First-principles data

An Al atom (bonded to 3 C, and to O of the surface) of intact adsorbed Al(iBu)3 on hydroxylated α-Al2O3(0001), with 15.3 bridging OH per nm² (coverage 0.73 per nm²) was studied in PBEsol ΔSCF on r2SCAN+rVV10 geometries (remark: its lab check passed, but had no case like this), where its ΔBE(Al 2p3/2) vs. the substrate peak equals -0.68 eV.